DFT results

Compound & Symmetry & System & Theory & Electron affinity [eV] \\
\hline
SrGeSe3 & C2/m & (001) surface, 14.1 Å film & MS-B86bl & 3.22 \\